CdZn3Ga4Sb4Te4 (Pm) | DD-r2SCANH with spin-orbit coupling | excess of the least direct gap over the band gap by DD-r2SCANH 0.00 eV
KLi2AgP2O7 (No. 20) | DD-r2SCANH with spin-orbit coupling | excess of the least direct gap over the band gap by DD-r2SCANH 0.02 eV
chalcopyrite CuAlS2 | DD-r2SCANH with spin-orbit coupling | excess of the least direct gap over the band gap by DD-r2SCANH 0.00 eV
orthorhombic perovskite ScAlO3 | DD-r2SCANH | excess of the least direct gap over the band gap by DD-r2SCANH 0.17 eV
AgGaOS (No. 14) | DD-r2SCANH with spin-orbit coupling | excess of the least direct gap over the band gap by DD-r2SCANH 0.13 eV
Ag2BeSiTe4 (I-4) | DD-r2SCANH with spin-orbit coupling | excess of the least direct gap over the band gap by DD-r2SCANH 0.15 eV
CuInHfS4 (No. 74) | DD-r2SCANH with spin-orbit coupling | excess of the least direct gap over the band gap by DD-r2SCANH 0.00 eV
monoclinic Bi4Ti3O12 | DD-r2SCANH with spin-orbit coupling | excess of the least direct gap over the band gap by DD-r2SCANH 0.15 eV
HfGeO4 (No. 141) | DD-r2SCANH with spin-orbit coupling | excess of the least direct gap over the band gap by DD-r2SCANH 0.00 eV
Sm2Zr2O5SeS (No. 107) | DD-r2SCANH (remark: 4f levels left out) | excess of the least direct gap over the band gap by DD-r2SCANH 0.00 eV
Cd7Te6S (No. 160) | DD-r2SCANH with spin-orbit coupling | excess of the least direct gap over the band gap by DD-r2SCANH 0.00 eV
SiSe2 (No. 14) | DD-r2SCANH with spin-orbit coupling | excess of the least direct gap over the band gap by DD-r2SCANH 0.16 eV